Simulation summary

According to r2SCAN+rVV10, the (100) surface of lanthanum cobalt germanide LaCoGe3 [I4mm] (thickness t = 6.5 Å) has a work function of 4.0 eV.
According to PET-OMAD-S (machine-learned potential), Sr5Nb2V2O15 [P3m1] has an atomic volume of 12 Å^3/atom.
At the DFT (PBEsol) level, the Se_Br defect (5-fold site) in cesium beryllium bromide CsBeBr3 [C2/m] (1 in every 24 substituted) shows a total spin moment ms of the cell of 1 μ_B and a maximum spin magnetic moment on a single atom of 0.407 μ_B.
At the HSE06 hybrid DFT level, the As_O defect (site 1 of 4) in cadmium zinc oxide CdZn3O4 [P2_1] (1 in every 16 substituted) shows a calculated electronic gap between occupied and empty levels of 0.787 eV, a total spin moment ms of the cell of 1 μ_B and a maximum spin magnetic moment on a single atom of 0.324 μ_B.
According to BLYP, the (110) surface of Nb-Ru-Ni-Al compound NbRuNiAl [F-43m] (thickness t = 10.7 Å) has a N(E) within ~0.2 eV of EF of 0.917 states/eV per atom.
At the r2SCAN meta-GGA level, BaTaRhO6 [P312] shows a unit-cell edge length a of 5.275 Å and a cell parameter along the c axis of 5.747 Å.
According to r2SCAN+rVV10, a nanosheet of copper molybdenum selenide Cu2MoSe4 [I-42m] (2-layer) has a harmonic average of the effective mass of holes over crystal directions of 0.525 m₀.
At the PBEsol+SOC level, the Ta_Ga defect in zinc-blende GaP (1 in every 16 substituted) shows a total spin moment ms of the cell of 1.977 μ_B, a maximum spin magnetic moment on a single atom of 0.958 μ_B and a maximum on-site orbital magnetic moment (absolute value) of 0.130 μ_B.
According to r2SCAN-L, the Ba-Pt-Pd-Ga compound Ba2PtPd3Ga4 [C222] has a N(E) within ~0.4 eV of EF of 0.528 states/eV per atom.
According to HSE06 hybrid DFT, the (100) surface of KHBr2 [I4/mcm] (10.9 Å film) has a vertical distance between the film's topmost and bottommost nuclei of 9.968 Å and a shortest nearest-neighbor distance of 1.539 Å.
At the vdW-DF2 level, the Sc-Zn-Ga compound Sc3Zn7Ga2 [C2/m] shows a N(E) within ~0.4 eV of EF of 0.661 states/eV per atom.
According to PET-OMat-S (machine-learned potential), the (110) surface of VNi2Al [P4/mmm] (7.5 Å film) has a surface energy σ of 2.1 J/m^2.
At the DFT (PBEsol) level, the N_O defect (site 1 of 2) in strontium bismuth oxide SrBiO3 [R3] (N doping level: 4.17%) shows a calculated width of the largest electronic gap close to EF of 0.601 eV and a calculated electronic gap between occupied and empty levels of 0.174 eV.
At the r2SCAN meta-GGA level, the Zr-Ti-Pd-In compound ZrTiPdIn [P4mm] shows a unit-cell edge length a of 3.054 Å and a cell parameter along the c axis of 7.991 Å.
At the DFT (PBEsol) level, the barium magnesium hydride BaMgH4 [Cmcm] shows a calculated Eg of 2.0 eV.
At the DFT (PBEsol) level, the (100) surface of V-Cr-Fe compound VCrFe [P4/nmm] (thickness t = 5.7 Å) (remark: doubtful) shows a surface energy σ of 3.5 J/m^2.
At the optB88-vdW level, Ti2I5Br [Amm2] shows a formation energy of -1.4 eV atom⁻¹.
At the DFT (PBEsol) level, the strontium gallium sulfide SrGa2S4 [I422] shows an optical transition energy (median) of 6.014 eV.
According to LAK, the Vac_Ba^0 defect in Ba-Mg-Au-Zn compound BaMg2AuZn [I4mm] (supercell of 25 atoms) has a N(E) within ~0.4 eV of EF of 0.586 states/eV per atom.
According to DFT (PBEsol), the La_Sr defect in strontium scandium oxide SrSc2O4 [Cmcm] (1 in every 6 substituted) has an energy of substitution of -0.4 eV.
According to PBEsol+DMFT, the Vac_Pt^0 defect (site 6 of 8) in Fe-Co-Pt compound Fe5Co3Pt8 [Pm] (supercell of 32 atoms) has a largest long-lived d-shell local moment in the paramagnetic state of 2.722 μ_B and a largest instantaneous d-shell moment m_inst of 2.910 μ_B.
At the DFT (PBEsol) level, the yttrium zinc selenide Y6ZnSe5 [C2/m] shows a lowest zone-center optical phonon frequency (negative if imaginary) of 82.07 cm⁻¹.
At the HSE12s+SOC level, MgPd2Zn5 [C2/m] shows a calculated Eg of 0.0 eV.
At the rVV10 level, a sheet of Hf2TiSe6 [P-31m] (4 layers) shows a cleavage energy Ecl of 0.4 J/m^2.
At the SOGGA level, the Zr_V defect in Ta-V-Fe compound Ta2VFe3 [R-3m] (1 in every 4 substituted) shows a N(E) within ~0.4 eV of EF of 1.212 states/eV per atom, a spin polarization P close to the Fermi level of -11.12 %, a total spin moment ms of the cell of 14.92 μ_B and a maximum spin magnetic moment on a single atom of 1.427 μ_B.
According to PET-MAD-S 1.6 (machine-learned potential), BeZn3TeS3 [R3m] has a polycrystalline transverse sound velocity of 2.865 km s⁻¹ and a θD from elastic constants of 348.8 K.
According to r2SCAN meta-GGA, the (110) surface of beryllium zinc sulfide BeZnS2 [I-42d] (thickness t = 3.6 Å) has an ionization potential of 6.8 eV.
According to vdW-DF2, the Mo_Cd defect in stannite Cu2CdGeTe4 (1 in every 5 substituted) (remark: doubtful: it includes the strain energy of another functional's geometry) has an energy of substitution of 1.7 eV.
According to r2SCAN meta-GGA, the (10-11) surface of Cr-Ru compound Cr8Ru5 [R-3m] (thickness t = 3.9 Å) has a N(E) within ~0.2 eV of EF of 0.998 states/eV per atom.
At the r2SCAN meta-GGA level, the (101) surface of Co-Pd-Ni compound Co3PdNi2 [P4/mmm] (thickness t = 7.3 Å) shows a magnetization M of 1.3 μB per atom.
At the WC level, the (100) surface of RbMgSb [P4/nmm] (7.3 Å film) shows a conduction band minimum below the vacuum level of 2.9 eV.
According to r2SCAN+SOC, the InAl2PSb2(11-20) surface [P3m1] (thickness t = 10.7 Å) has a conduction band minimum below the vacuum level of 4.1 eV.